When Co3AuSb12 (cobalt gold antimonide) in R-3 is calculated with r2SCAN+rVV10, the principal EFG component Vzz at the Au site is -1.38 ×10²¹ V/m² and the quadrupole asymmetry parameter for gold is 0.00.
We ran r2SCAN+SOC on KVP2S7 in C2 and found that its MAE/V is 0.0071 MJ/m³ and its E_MCA is 0.012 meV per magnetic atom.
We ran DFT-r2SCAN on cubic tetranickel nitride and found that its bare conduction-electron plasma energy Ep is 3.82 eV, its lowest plasmon frequency is 12.38 eV, its plasmonic FOM (−Re ε/Im ε) at 633 nm is 0.25, its solar energy absorption of an opaque layer is 44 %, its luminous transmittance of a 10 nm thick film is 44 % and its avg. Im ε_inter for λ from 800 to 2500 nm is 34.
We ran r2SCAN with HSE06 band edges on a Ca interstitial in calcium orthostannate in Pbam (Δμ at the growth limit of lowest defect ΔHf) (remark: further charges may be stable) and found that its ΔEf(q = +1) with the Fermi energy at the VBM is 1.66 eV.
We ran DFT-r2SCAN on Nb2Co2In intermetallic in Cmmm and found that its Neel temperature is 201 K and its paramagnetic Curie temperature θp is -132 K.
When Cl at the O position in alpha-niobium dioxide in I4_1/a (16f (0.12, 0.02, 0.75), growth conditions giving the lowest defect formation energy) is calculated with r2SCAN with HSE06 band edges (remark: further charges may be stable; The perfect crystal gains by a distortion that a defect or a carrier set off in another calculation, so it is probably unstable at 0 K, and these numbers are for the undistorted form), the ΔEf(q = +1) with the Fermi energy at the VBM is 0.70 eV.
We ran r2SCAN+SOC on LaMnRuAs2 (lanthanum manganese ruthenium arsenide) in I-4m2 and found that its MAE/V is 0.56 MJ/m³ and its E_MCA is 0.34 meV per magnetic atom.
We ran DFT-r2SCAN on the 197Au Mössbauer spectrum of BaAuGa3 in Cmcm and found that its quadrupolar splitting for Au is 1.61 mm/s, its principal EFG component Vzz at the Au site is 15.1 ×10²¹ V/m² and its quadrupole asymmetry parameter for gold is 0.16.
When Fe2CoSn intermetallic in F-43m is calculated with DFT-r2SCAN, the elastic anisotropy index Aᵁ is 2.4.
When Cd4Te3Se in R3m is calculated with r2SCAN+rVV10, the root-mean-square displacement of Cd along one axis at 0 K is 0.049 Å, the root-mean-square displacement of Te along one axis at 0 K is 0.044 Å and the root-mean-square displacement of Se along one axis at 0 K is 0.047 Å.
We ran r2SCAN+rVV10 with HSE06 band edges on Pa-3 PtAs2(100) on R-3m RbSmO2(0001) (remark: 4f levels left out) and found that its Ev(PtAs2) - Ev(RbSmO2) is 0.33 eV.
We ran DFT-r2SCAN on La8Au2In in C2/m and found that its principal EFG component Vzz at the Au site is 26.6 ×10²¹ V/m², its quadrupole asymmetry parameter for gold is 0.30, its absolute value of the nuclear quadrupole coupling constant of gold is 351 MHz, its highest Au NQR frequency is 178 MHz, its principal EFG component Vzz at the In site is -0.83 ×10²¹ V/m² and its quadrupole asymmetry parameter for indium is 0.37.
When K4AuO4 (potassium gold oxide) in I4/m is calculated with DFT-r2SCAN, the absolute value of the nuclear quadrupole coupling constant of gold is 120 MHz and the highest Au NQR frequency is 59.9 MHz.
We ran DFT-r2SCAN on TiNbAuZn intermetallic in Pmmm and found that its principal EFG component Vzz at the Au site is -20.9 ×10²¹ V/m², its quadrupole asymmetry parameter for gold is 0.94, its absolute value of the nuclear quadrupole coupling constant of gold is 276 MHz and its highest Au NQR frequency is 157 MHz.
When Ba8RhPt2Au in P2/m is calculated with DFT-r2SCAN, the absolute value of the nuclear quadrupole coupling constant of gold is 169 MHz and the highest Au NQR frequency is 85.4 MHz.
When cubic lithium iodide is calculated with RPBE, the highest Γ-point phonon frequency including LO-TO splitting is 256 cm⁻¹ and the longitudinal optical phonon frequency at the Γ point is 256 cm⁻¹.
We ran DFT-r2SCAN on the 193Ir Mössbauer parameters of Sc3Ir2Ga3 intermetallic in P-62m and found that its quadrupolar splitting for Ir is 3.86 mm/s, its principal EFG component Vzz at the Ir site is 25.0 ×10²¹ V/m² and its quadrupole asymmetry parameter for iridium is 0.00.
We ran r2SCAN with HSE06 band edges on Nb at the Hf position in Hf3SiO8 in I-42m (4d site at (0, 0.5, 0.25)) and found that its spectral width of the emission at T = 300 K (h⁺ capture, initial q = 0) is 0.67 eV.
When the H interstitial in cubic double perovskite barium magnesium tungstate (Δμ at the growth limit of lowest defect ΔHf) is calculated with r2SCAN with HSE06 band edges (remark: further charges may be stable), the defect formation energy at mid-gap is 0.57 eV.
When stannite copper zinc silicon sulfide in I-42m is calculated with DFT-r2SCAN, the powder SHG coefficient is 1.44 pm/V, the largest nonlinear optical coefficient d with fundamental and second harmonic polarised in the same direction is 1.97 pm/V and the Miller's rule coefficient Δ is 0.007 pm/V.
We ran DFT-r2SCAN on Sr2IrInC (strontium iridium indium carbide) in P4/mmm and found that its absolute value of the nuclear quadrupole coupling constant of iridium is 1534 MHz and its highest Ir NQR frequency is 767 MHz.
We ran r2SCAN+SOC on electron transport in Ba3SrSn2 intermetallic in Ibam (remark: The undoped crystal's own electrons and holes change the coefficient by 10 μV/K or more up to 10¹⁸ per cm³ at 300 K, up to 10¹⁹ at 600 K and up to 10²⁰ at 900 K, and the second set's often at heavier doping and lower temperature too. Those values, of which some even have their sign reversed, hang on the gap, and on giving electrons and holes the same relaxation time. r2SCAN usually makes a gap too narrow) and found that its thermoelectric power at 900 K and a carrier density of 1e+18 cm⁻³ is 5 μV K⁻¹, its thermoelectric power at 900 K and a carrier density of 1e+19 cm⁻³ is -39 μV K⁻¹ and its thermoelectric power at 900 K and a carrier density of 1e+21 cm⁻³ is -137 μV K⁻¹.
We ran DFT-r2SCAN on Mg2IrZn3 in R-3m and found that its principal EFG component Vzz at the Ir site is -7.31 ×10²¹ V/m² and its quadrupole asymmetry parameter for iridium is 0.00.
When Zr2AuGa intermetallic in P4/mmm is calculated with DFT-r2SCAN, the principal EFG component Vzz at the Au site is -17.0 ×10²¹ V/m² and the quadrupole asymmetry parameter for gold is 0.00.